r²SCAN+rVV10 gives the reaction Hf(NMe2)4 → HfC8H24N4(H)* (in which the surface's O-H bond parts, with what it took from the surface in brackets; Hf(NMe2)4 = tetrakis(dimethylamido)hafnium) at a full inhibitor layer of octylphosphonic acid (bound by OctPO3H2 + OH* → PC8H17O3* + H* + H2O; 5.0 per nm²) on amorphous HfO₂ with 6.7 OH/nm² (surface cell area 1.19 nm²) (remark: not checked against measurements; from a constrained structure, not a true saddle; one patch of a glass that a learned potential made; the reference layer relaxed to a lower form) a transition-state level, with the zero of energy at the separated reactants of 9.19 eV and an E_a from the adsorbed state of 9.79 eV.

r²SCAN+rVV10 gives the reaction [C4H9S]* + AlH3(NMe3) → H* + [C4H9S]AlH2(NMe3) (AlH3(NMe3) = trihydrido(trimethylamine)aluminium) at a full inhibitor layer of butanethiol (bound by BuSH → C4H9S* + ½ H2; 5.6 per nm²), less one molecule per cell, on clean (100) surface of TiN (surface cell area 1.78 nm²) (remark: not checked against measurements; from a constrained structure, not a true saddle; the products lie above the transition state; the reference layer relaxed to a lower form; the top may be a constrained point on the way into the layer) a transition-state level, with the zero of energy at the separated reactants of 0.06 eV.

optB88-vdW//r²SCAN+rVV10 gives the reaction N-H* + MoCp2H2 → N-MoH(C5H5)2* + H2 (MoCp2H2 = bis(cyclopentadienyl)dihydridomolybdenum) at a full inhibitor layer of acetic acid (bound by AcOH + NH2* → C2H3O2* + NH3; 4.3 per nm²) on amorphous Si₃N₄ surface with 4.3 NH₂ nm⁻² and 4.3 NH nm⁻² (surface cell area 1.16 nm²) (remark: not checked against measurements; a spectator ligand has slipped on or left its metal; an unconfirmed saddle; its edge-sharing tetrahedra may be unusually reactive; one patch of a glass that a learned potential made; the slab has a lower form) a transition-state level, with the zero of energy at the separated reactants of 2.12 eV, an E_a from the adsorbed state of 3.16 eV and a ΔE_TS = E_TS(with inhibitor) − E_TS(without inhibitor), best site on each surface of 0.54 eV.

r²SCAN+rVV10 predicts that the reaction O-[C5H10F3Si]* + HfCl4 → O-HfCl3* + [C5H10F3Si]Cl at a full inhibitor layer of (dimethylamino)dimethyl(3,3,3-trifluoropropyl)silane (bound by SiMe2(C2H4CF3)(NMe2) + H* → SiC5H10F3* + C2H7N; 2.1 per nm²) on amorphous SiO₂ with 4.1 OH/nm² (surface cell area 1.45 nm²) (remark: not checked against measurements; one patch of a glass that a learned potential made; the slab has a lower form) has a transition-state level, with the zero of energy at the separated reactants of 1.27 eV, an E_a from the adsorbed state of 1.95 eV, a reaction energy with the products still adsorbed, referenced to the separated reactants of -0.17 eV and an overall reaction energy, separated reactants to separated products of 0.48 eV.

transition-state theory on optB88-vdW//r²SCAN+rVV10 gives the reaction MoCl5 → MoCl4* + Cl* at a full inhibitor layer of imidazole (bound by imidazole → C3H3N2* + ½ H2; 6.1 per nm²) on bare W(110) (1.48 nm² cell, gas at 10 Pa) (remark: not checked against measurements; each molecule is taken to wait as the bound ion; other bonds change too; the adsorbed precursor is ionized, so this holds only at about one per cell; the inhibitors move aside, over an unknown barrier; the product can fall back, so it assumes a further step that takes 1 s; with estimated vibrations) a log10 of net reaction events per site per second at 250 °C, disregarding competing reactions of -10.9, a log10 of net reaction events per site per second at 400 °C, disregarding competing reactions of -8.7 and a log10 of net reaction events per site per second at 550 °C, disregarding competing reactions of -7.2.

RPBE//r²SCAN+rVV10 gives HfCl4 adsorbed on clean (110) surface of RuO₂ (surface cell area 1.18 nm²) (remark: not checked against measurements; its electronic state is in doubt; r2SCAN+rVV10's magnetism here may be an artefact) an adsorption energy for molecular (undissociated) adsorption, negative if favorable of -1.09 eV.

r²SCAN+rVV10 predicts that the reaction SiC4H11* → C4H9* + SiH* + H* at a full inhibitor layer of butylsilane (bound by SiH3(nBu) → SiC4H11* + ½ H2; 6.1 per nm²) on bare Cu(111) surface (surface cell area 1.48 nm²) (remark: this method missed its lab check on layers' densities and losses; other bonds change too; the products may lie far above their lowest places) has a reaction energy ΔE, products in the adsorbed state of 1.53 eV.

transition-state theory on r²SCAN+rVV10 gives the reaction Hf(NEtMe)4 → C12H31HfN4* + H* (by C-H scission; Hf(NEtMe)4 = tetrakis(ethylmethylamido)hafnium) on Ru(0001), with a full layer of H in fcc hollows (1.01 nm² cell, gas at 10 Pa) (remark: this method missed its lab check on sticking probabilities; another reaction may be faster; assumes that the H is carried off; crowded by its periodic images) a log10 of net reaction events per site per second at 150 °C, disregarding competing reactions of -0.8, a log10 of net reaction events per site per second at 250 °C, disregarding competing reactions of -1.2, a log10 of net reaction events per site per second at 350 °C, disregarding competing reactions of -1.5 and a log10 of net reaction events per site per second at 450 °C, disregarding competing reactions of -1.7.

transition-state theory on optB88-vdW//r²SCAN+rVV10 predicts that the reaction Ru(tmm)(CO)3 → C7H5O3Ru* + H* (by C-H scission; Ru(tmm)(CO)3 = tricarbonyl(trimethylenemethane)ruthenium) at a full inhibitor layer of butanal (bound by butanal → C4H7O* + ½ H2; 6.1 per nm²) on bare Co(0001) surface (at a gas pressure of 10 Pa, in a 1.47 nm² simulation cell) (remark: not checked against measurements; a structure isn't fully relaxed; from a constrained structure, not a true saddle; the final products' energy is unknown; the inhibitors move aside, over an unknown barrier; with estimated vibrations) has a log10 of net reaction events per site per second at 150 °C, disregarding competing reactions of -50.9, a log10 of net reaction events per site per second at 250 °C, disregarding competing reactions of -41.5 and a log10 of net reaction events per site per second at 350 °C, disregarding competing reactions of -35.0.

rev-vdW-DF2//r²SCAN+rVV10 gives the reaction O-H* + MoO2(acac)2 → O-MoO(OH)(acac)2* (MoO2(acac)2 = bis(acetylacetonato)dioxomolybdenum) on hydroxylated monoclinic ZrO₂ (1̄11) surface with a bridging OH density of 4.5 nm⁻² (surface cell area 1.33 nm²) (remark: r2SCAN+rVV10 missed its lab check on barriers; crowded by its periodic images; includes a rearrangement of the surface) an E_a from the adsorbed state of 1.30 eV.

transition-state theory on optB88-vdW//r²SCAN+rVV10 predicts that the reaction Ge-H* + Ru(tmm)(CO)3 → Ge-Ru(CO)3(tmm·H)* (Ru(tmm)(CO)3 = tricarbonyl(trimethylenemethane)ruthenium) at a full inhibitor layer of (dimethylamino)trimethylsilane (bound by SiMe3(NMe2) + H* → SiC3H9* + C2H7N; 3.3 per nm²) on Si0.5Ge0.5(100), with OH on each dimer's Si and H on its Ge, on alternate sides of the row (1.22 nm² cell, gas at 10 Pa) (remark: not checked against measurements; a structure isn't fully relaxed; from a constrained structure, not a true saddle; one random arrangement of the alloy; with estimated vibrations) has an Arrhenius activation energy of the reaction from the adsorbed state at 250 °C of 4.71 eV, a base-10 logarithm of the unimolecular rate constant from the adsorbed state in s⁻¹ at 250 °C of -32.5 and a lg of the reactive collision probability at the surface at 250 °C of -45.1.

r²SCAN+rVV10 gives the reaction [O]* + MoO2Cl2 → Cl* + [O]MoO2Cl* at a full inhibitor layer of butanoic acid (bound by nPrCOOH → C4H7O* + O* + ½ H2; 3.9 per nm²) on bare Mo(110) surface (surface cell area 1.54 nm²) (remark: not checked against measurements; what leaves is a radical) an overall reaction energy, separated reactants to separated products of 3.26 eV.

transition-state theory on HSE06-D3(BJ)//r²SCAN+rVV10 predicts that the reaction O-H* + InMe3 → O-InMe2* + CH4 (InMe3 = trimethylindium) at a full inhibitor layer of aniline (bound by aniline + OH* → C6H6N* + H2O; 4.5 per nm²), less one molecule per cell, on amorphous Al₂O₃ with 7.2 OH/nm² (at a gas pressure of 10 Pa, in a 1.11 nm² simulation cell) (remark: not checked against measurements; one patch of a glass that a learned potential made; the slab has a lower form; with estimated vibrations) has a log10 of net reaction events per site per second at 150 °C, disregarding competing reactions of -6.1, a log10 of net reaction events per site per second at 250 °C, disregarding competing reactions of -5.6 and a log10 of net reaction events per site per second at 350 °C, disregarding competing reactions of -5.2.

r²SCAN+rVV10 gives the reaction Mo(MeCp)(CO)2(NO) → Mo(MeCp)(CO)(NO)* + CO (Mo(MeCp)(CO)2(NO) = dicarbonyl(methylcyclopentadienyl)(nitrosyl)molybdenum) on amorphous MoO3 with 4.1 OH per nm² (a model of molybdenum's native oxide) (1.46 nm² cell) (remark: this method missed its lab check on barriers; from a constrained structure, not a true saddle; one patch of a glass that a learned potential made) an E_a from the adsorbed state of 0.63 eV and a transition-state level, with the zero of energy at the separated reactants of -0.49 eV.

transition-state theory on optB88-vdW//r²SCAN+rVV10 gives the reaction Ru(tmm)(CO)3 → Ru(tmm)(CO)2* + CO (Ru(tmm)(CO)3 = tricarbonyl(trimethylenemethane)ruthenium) at a full inhibitor layer of butylphosphonic acid (bound by BuPO3H2 → PC4H10O3* + H*; 2.8 per nm²) on wurtzite CoO(0001) with 5.7 bridging OH per nm² (a model of cobalt's native oxide) (1.40 nm² cell, gas at 10 Pa) (remark: not checked against measurements; a product has no bond to the surface, and might desorb; this method nearly closes the oxide's gap; with estimated vibrations) a log10 of net reaction events per site per second at 150 °C, disregarding competing reactions of -17.7, a log10 of net reaction events per site per second at 250 °C, disregarding competing reactions of -14.4 and a log10 of net reaction events per site per second at 350 °C, disregarding competing reactions of -12.2.

transition-state theory on r²SCAN+rVV10 predicts that MoCl5 adsorbed on a full inhibitor layer of bis(dimethylamino)dimethylsilane (bound by SiMe2(NMe2)2 → SiC4H12N* + C2H6N*; 1.3 per nm²) on distorted cubic TaN(100), bare (surface cell area 1.54 nm²) (remark: not checked against measurements; its electronic state is in doubt; the ideal slab's distortion is peculiar to this cell; with estimated vibrations) has an E_a(molecular desorption, 400 °C) in the Arrhenius rate law of 5.99 eV, a log10 of the attempt frequency for molecular desorption in s⁻¹ at 400 °C of 19.6, a lg(k_des/s⁻¹), molecular desorption, T = 250 °C of -38.1, a lg(k_des/s⁻¹), molecular desorption, T = 400 °C of -25.2 and a lg(k_des/s⁻¹), molecular desorption, T = 550 °C of -17.1.